[Slack's formula on r2SCAN's elastic constants] Zn2GeO4 in I-42d: lattice thermal conductivity estimated with the Slack equation at 300 K = 2.0 W/(m K)
[Slack's formula on r2SCAN's elastic constants] LiGaSi2N4 in I-4: lattice thermal conductivity estimated with the Slack equation at 300 K = 43.9 W/(m K)